First-principles data

Mn2Pd3Au6 (space group No. 12); PBEsol; lattice constant a: 8.969 Å; lattice constant b: 3.970 Å; lattice constant c: 10.21 Å; density: 15.27 g/cm³; mean distance to the nearest neighbour: 2.789 Å; β of the conventional cell: 105.4 °
Ca2Cu3ZnGa4 (space group No. 115), neutral antisite Ca on the Ga sublattice (site 2 of 3), 30-atom supercell, elemental reference states; r2SCAN-L (remark: doubtful: it includes the strain energy of another functional's geometry); formation energy: 1.2 eV
In6Al2P5Sb3 (space group No. 6), Ga at the In position (site 5 of 6), sublattice concentration 1/12; HSE06; substitution energy: 0.1 eV
Rb2SrCaAs2 (space group No. 115), neutral Ca vacancy, cell size N_atoms = 24; PBEsol; calculated widest gap near the Fermi level: 0.877 eV; calculated gap between filled and empty levels: 0.000 eV
Cs3RbK2Sb2 (space group No. 156); LDA (remark: doubtful: the gap is so narrow that the bands may be inverted); mean electron effective mass: 0.13 m_e
ZnWO4 (space group No. 14), (010) face, 7.0 Å thin film; r2SCAN+SOC; electron affinity: 5.2 eV
Cs2TaBr2Cl2I2 (space group No. 69); PBEsol; highest zone-centre vibration of the computed cell: 299.6 cm⁻¹; energy of mixing from Cs2TaCl4I2 and Cs2TaBr4I2 in the I4/mmm structure: 0.451 meV/atom; shear modulus (Hill average): 6.29 GPa; Young's modulus (Hill average): 15.84 GPa; Poisson's ratio (Hill average): 0.259; longitudinal speed of sound in a polycrystal: 2.020 km/s
Ca3SbBr3 (space group Pm-3m); LDA; hole mass (harmonic mean over directions): 0.312 m_e
Ca4Au5In (space group No. 123), (110) face, 10.1 Å thin film; MS0; work function: 3.0 eV
SrAg5In, slab cut parallel to the (100) plane, about 7 Å thick, with gold in place of the outermost silver; LDA; density of states within about 0.2 eV of the Fermi level: 0.359 states/eV per atom
SrGe2 (space group No. 166); PET-OMAD-S (machine-learned potential); lowest optical phonon at the zone centre (negative if imaginary): 73.47 cm⁻¹
In3Bi3Te2Se4 (space group No. 1); PBEsol; formation energy: -0.3 eV/atom
AlMoCN (space group P3m1), neutral Mo-on-Al antisite, 36-atom cell; r²SCAN; mean outward shift of the defect site's first shell of neighbours: 0.056 Å; largest shift of a host atom: 0.255 Å
ZrTi3N4 (space group No. 65), O at the N position (next to 5 Ti and 1 Zr), 6.25% O doping; PBEsol; density of states within about 0.4 eV of the Fermi level: 0.404 states/eV per atom
SrLa2 (space group No. 164), (10-11) face, 18.6 Å thin film; HSE06; density of states within about 0.2 eV of the Fermi level: 1.192 states/eV per atom
Tl2Au4S3 (space group No. 59), neutral S interstitial, 36-atom supercell, elemental reference states; r²SCAN; formation energy: 0.9 eV